When AlBrN2Sn (space group No. 119) is calculated with DFT (r2SCAN) (remark: doubtful), the hole eff. mass (directional harmonic avg.) is 0.992 m₀.
When an isolated sheet of S5TeW3 (space group No. 8) (2L) is calculated with revPBE, the hole eff. mass (directional harmonic avg.) is 1.340 m₀.
When CdMg3Te6Zn2 (space group No. 157) is calculated with DFT (PBE), the hole eff. mass (directional harmonic avg.) is 0.281 m₀.
We ran WC on Al3As4In3P2 (space group No. 21) and found that its hole eff. mass (directional harmonic avg.) is 0.128 m₀.